{"compound": "niobium monosulfide (NbS)", "space_group": "#194", "system": "initialized in the wurtzite phase", "method": "GAM", "ρλ along the c-axis [10⁻¹⁶ Ω m²]": 5.592, "energy relative to the NiAs-type phase [meV per atom]": 484.1}
{"compound": "Cs3RbNa4Se2Te2", "space_group": "I4mm", "method": "PET-MAD-S 1.6 (machine-learned potential)", "shear modulus (VRH average) [GPa]": 9.59, "VRH Young's modulus [GPa]": 24.39, "Γ-point frequency of the computational cell's topmost phonon branch [cm-1]": 203.6, "formation energy referenced to the P4mm phases of Rb2Na2SeTe and Cs2Na2SeTe [meV per atom]": 0.936, "isotropic Poisson ratio (VRH)": 0.271, "isotropic aggregate V_P [km/s]": 2.834}
{"compound": "copper(I) tetracyanoborate (CuBC4N4)", "space_group": "#215", "system": "uniaxial strain ∥ [001]: -3%", "method": "HSE06 hybrid DFT", "calculated direct band gap [eV]": 4.906, "strain energy E_s [meV per atom]": 0.673, "σ_uniaxial (tensile > 0) [GPa]": -0.460}
{"compound": "VPd7", "space_group": "#139", "method": "PET-OMAD-S (machine-learned potential)", "formation energy per atom [eV/atom]": -0.2}
{"compound": "BaSn3Te4", "space_group": "Cmmm", "method": "GLLB-SC", "direction-averaged hole mass m_h (harmonic mean) [mₑ]": 0.090}
{"compound": "Na2MnI5Br", "space_group": "I4mm", "method": "DFT (PBEsol)", "formation energy per atom [eV/atom]": -0.9}
{"compound": "boron trichloride (BCl3)", "space_group": "#176", "system": "at p = 4 GPa", "method": "PBEsol+D3", "remark": "without LO-TO splitting", "maximum zone-center phonon frequency (no LO-TO splitting) [cm-1]": 945}
{"compound": "Mg4ZnO5", "space_group": "#71", "system": "(010) biaxial strain, ε = -2%", "method": "DFT-LDA", "mean atomic volume [Å^3/atom]": 9}